DFT results

| crystal | system | functional | remark | ΔEB(Hf 4f7/2) relative to the substrate line [eV] | initial-state part of BE(Hf 4f7/2) − BE(substrate Hf 4f7/2) [eV] | Hf 4f7/2 final-state shift vs. the substrate line [eV] |
|---|---|---|---|---|---|---|
| bare monoclinic HfO2(001) | surface Hf atom (bonded to 6 O; 0.9 Å below the adsorbate-free surface's top heavy atom) beside reacted HCOOH (split into CHO2 (on Hf) and H (on O)), coverage 0.95 per nm² | r2SCAN ΔSCF on r2SCAN+rVV10 geometries | its lab check passed, but had no case like this; the surface is metastable, as it has a lower form; other products may be lower; less sure for a transition metal in a compound | 0.03 | -0.18 | 0.21 |